Simulation summary

Formula; Symmetry; Case; Method; Remark; Result
Y2TeSe; P4mm; (110) surface, 11.6 Å film; LDA+SOC; -; D(E) averaged from about 0.2 eV below to about 0.2 eV above EF 0.637 states/eV per atom
GeSi6C; Amm2; -; r²SCAN; -; "lattice parameter a 3.669 Å; lattice constant b 7.402 Å; unit-cell edge length c 10.43 Å"
BiRuPb2O6; P21/c; -; SevenNet-l3i5 (machine-learned potential); not the ground state; formation energy from the elements -1.05 eV/atom
CaPS3; P21/c; Ge_P defect, 1 in 8; HSE; -; "lattice parameter a 6.616 Å; lattice constant b 7.346 Å; unit-cell edge length c 11.20 Å; avg. dopant–NN distance (4 neighbors) 2.248 Å; relative variation of the volume per atom 0.930 %"
molybdenum ditelluride; P-6m2; -; LAK; -; electron band mass 0.54 m₀
RhPtLaGe2; P4/nmm; (100) slab, 8.5 Å film; MACE-MPA-0 (machine-learned potential); -; surface energy per unit area 1.04 J m-2
Sn2Au3Pd2; C2/m; (100) slab, 13.8 Å film; r²SCAN; -; D(E) averaged from about 0.2 eV below to about 0.2 eV above EF 0.247 states/eV per atom
Ga2Al2In3P2As5; Cm; -; HSE; -; formation energy from the elements -0.46 eV/atom